DFT results

| Crystal | Case | Theory | Remark | Mean adsorption energy per O atom (O taken from gaseous H2O minus H2, negative if exothermic) [eV] |
|---|---|---|---|---|
| layer of atomic O on the Al/Rh-terminated RhAl(110) surface | 10.6 O atoms/nm² | BEEF-vdW on rescaled rev-vdW-DF2 geometries | the same calculation in rev-vdW-DF2 missed its lab check on pure metals; the layer reconstructs the surface, and other reconstructions may be lower | -0.52 |
| a layer of atomic O on the Rh(111) surface | 10.6 O atoms/nm² | BEEF-vdW on rescaled rev-vdW-DF2 geometries | the same calculation in rev-vdW-DF2 missed its lab check on pure metals | 0.85 |